Calculated properties

Within r2SCAN + defect scattering theory, Mg on Sc's site in Al3Sc [Pm-3m] (remark: not checked against measurements) is found to have a dilute-limit defect resistivity per at.% of 7.26 μΩ cm per at.%.
The point defect Sb_Ru in Al1 Ru1 [Pm-3m, no. 221] was studied in PBEsol + defect scattering theory (remark: not checked against measurements), where its dilute-limit defect resistivity per at.% equals 8.44 μΩ cm per at.%.
Within LAK + defect scattering theory, the point defect Mo_Al in Al8 Mo3 [C2/m, no. 12] (Al on Wyckoff site 4i with its nearest neighbor (Al) at 2.68 Å, monoclinic β = 101°) (remark: not checked against measurements; only the initial slope, as a whole at.% may add far less; may not be converged with the cell's size) is found to have a Tr(Δρ_0)/(3c) (c → 0) of 5780 μΩ cm per at.%.
Within r2SCAN + defect scattering theory, the point defect Ru_Al in Al3 Ti1 [I4/mmm, no. 139] (2b sublattice of Al, Strukturbericht D0_22) (remark: not checked against measurements) is found to have a Tr(Δρ_0)/(3c) (c → 0) of 31.9 μΩ cm per at.%, a specific residual resistivity along the a axis (dilute limit) of 25.1 μΩ cm per at.% and an out-of-plane (c-axis) residual resistivity per at.%, dilute limit of 45.6 μΩ cm per at.%.